{"compound": "gas-phase ion-pair formation e⁻ + AsH(NEtMe)2 → As(NEtMe)2⁺ + H⁻ + e⁻", "method": "PBE0-D3(BJ)//ωB97X-D3(BJ)", "remark": "not checked against measurements", "thermochemical threshold energy at 0 K [eV]": 7.88}
{"compound": "gas-phase dissociative ionization e⁻ + ScCl2(NEtMe) → ScCl(NEtMe) + Cl⁺ + 2 e⁻", "method": "CCSD(T)//ωB97X-D3(BJ)", "remark": "not checked against measurements", "thermochemical threshold energy at 0 K [eV]": 18.32}
{"compound": "gas-phase dissociative electron attachment e⁻ + Te(NEtMe)2 → Te(NEtMe) + NEtMe⁻", "method": "ωB97M-V//ωB97X-D3(BJ)", "remark": "not checked against measurements", "thermochemical threshold energy at 0 K [eV]": 1.14}
{"compound": "the gas-phase ion-pair formation e⁻ + SnMe3(NMe2) → SnMe3⁻ + NMe2⁺ (rearranged) + e⁻", "method": "B2GP-PLYP-D3(BJ)//ωB97X-D3(BJ)", "remark": "not checked against measurements", "thermochemical threshold energy at 0 K [eV]": 6.92}
{"compound": "gas-phase dissociative ionization e⁻ + Al(CH2SiMe3)Cl2 → AlCl2 + CH2SiMe3⁺ (rearranged) + 2 e⁻", "method": "CCSD(T)//ωB97X-D3(BJ)", "remark": "not checked against measurements", "thermochemical threshold energy at 0 K [eV]": 10.19}
{"compound": "gas-phase ion-pair formation e⁻ + Sc(iPr)Cl2 → Sc(iPr)Cl⁺ + Cl⁻ + e⁻", "method": "ωB97M-V//ωB97X-D3(BJ)", "remark": "not checked against measurements", "thermochemical threshold energy at 0 K [eV]": 7.57}
{"compound": "gas-phase dissociative ionization e⁻ + V(NtBu)Br3 → V(NtBu)Br2⁺ + Br + 2 e⁻", "method": "PBE0-D3(BJ)//ωB97X-D3(BJ)", "remark": "not checked against measurements", "thermochemical threshold energy at 0 K [eV]": 11.22}
{"compound": "the gas-phase dissociative ionization e⁻ + NbF4(OiPr) → NbF3(OiPr) + F⁺ + 2 e⁻", "method": "ωB97M-V//ωB97X-D3(BJ)", "remark": "not checked against measurements", "thermochemical threshold energy at 0 K [eV]": 22.78}
{"compound": "gas-phase dissociative ionization e⁻ + S(OiPr)2 → S(OiPr) + OiPr⁺ (rearranged) + 2 e⁻", "method": "PBE0-D3(BJ)//ωB97X-D3(BJ)", "remark": "not checked against measurements", "thermochemical threshold energy at 0 K [eV]": 8.28}
{"compound": "the gas-phase dissociative ionization e⁻ + Ni(Me-amd)2 → Ni(Me-amd)⁺ + Me-amd + 2 e⁻", "system": "Me-amd: N,N'-dimethylacetamidinato", "method": "B2GP-PLYP-D3(BJ)//ωB97X-D3(BJ)", "remark": "not checked against measurements", "thermochemical threshold energy at 0 K [eV]": 9.87}
{"compound": "gas-phase dissociative ionization e⁻ + BMe3(thf) → BMe3⁺ + THF + 2 e⁻", "system": "thf: tetrahydrofuran", "method": "PBE0-D3(BJ)//ωB97X-D3(BJ)", "remark": "not checked against measurements", "thermochemical threshold energy at 0 K [eV]": 9.85}
{"compound": "the gas-phase dissociative electron attachment e⁻ + SbMe2(NEtMe) → SbMe2⁻ + NEtMe", "method": "ωB97M-V//ωB97X-D3(BJ)", "remark": "not checked against measurements", "thermochemical threshold energy at 0 K [eV]": 1.35}